DFT results

1. interstitial O in amorphous In-Zn oxide (In:Zn = 1:3), charge -1, with O bonded to Zn at 2.07 Å, In at 2.10 Å, In at 2.22 Å: DFT (r2SCAN) (remark: a learned potential made the glass) q_Bader of that O -1.06 e
2. O interstitial in an amorphous Ga-Zn mixed oxide (Ga:Zn = 1:1 by moles of metal), charge -1, with O bonded to Ga at 1.83 Å, Zn at 1.98 Å, Ga at 2.00 Å: DFT (r2SCAN) (remark: a learned potential made the glass) q_Bader of that O -1.30 e
3. interstitial O in amorphous InGaZnO4 of low density (4.75 g/cm³), charge -1, with O bonded to Ga at 1.84 Å, In at 2.09 Å, In at 2.21 Å: DFT (r2SCAN) (remark: a learned potential made the glass) q_Bader of that O -1.29 e
4. O at an interstitial site in amorphous In-Ga-Zn oxide (In:Ga:Zn = 3:2:1 at. ratio), charge -1, bonds r(Ga–O) = 1.93 Å and 1.99 Å, r(In–O) = 2.14 Å: DFT (r2SCAN) (remark: a learned potential made the glass; a lower form of another sort isn't counted) q_Bader of that O -1.26 e
5. O interstitial in an amorphous Ga-Zn mixed oxide (Ga:Zn = 5:1 by moles of metal), charge -1, with O bonded to Ga at 1.89 Å, Ga at 2.30 Å: DFT (r2SCAN) (remark: a learned potential made the glass; a lower form of another sort isn't counted) q_Bader of that O -0.90 e
6. interstitial O in amorphous In-Ga-Zn oxide (In:Ga:Zn = 1:3:2), charge -1, with O bonded to Ga at 1.99 Å, Ga at 2.10 Å, Zn at 2.26 Å, Ga at 2.27 Å: DFT (r2SCAN) (remark: a learned potential made the glass; a lower form of another sort isn't counted) q_Bader of that O -1.04 e
7. O at an interstitial site in amorphous In-Ga-Zn oxide (In:Ga:Zn = 2:1:1 at. ratio), charge -1, with O bonded to Ga at 1.87 Å, Zn at 2.00 Å, Zn at 2.04 Å, In at 2.18 Å: DFT (r2SCAN) (remark: a learned potential made the glass) q_Bader of that O -1.29 e
8. O interstitial in an amorphous In-Ga mixed oxide (In:Ga = 1:2 by moles of metal), defect charge state -1, O forming bonds of 1.96 Å with Ga and of 2.14 and 2.31 Å with In: DFT (r2SCAN) (remark: a learned potential made the glass) q_Bader of that O -1.00 e
9. interstitial O in amorphous In-Ga-Zn oxide (In:Ga:Zn = 1:4:1), charge -1, with O bonded to Ga at 1.88 Å, Ga at 2.00 Å: DFT (r2SCAN) (remark: a learned potential made the glass) q_Bader of that O -0.98 e
10. interstitial O in amorphous In-Zn oxide (In:Zn = 1:1), charge -1, with O bonded to Zn at 1.96 Å, Zn at 2.03 Å, Zn at 2.16 Å, In at 2.16 Å: DFT (r2SCAN) (remark: a learned potential made the glass) q_Bader of that O -1.11 e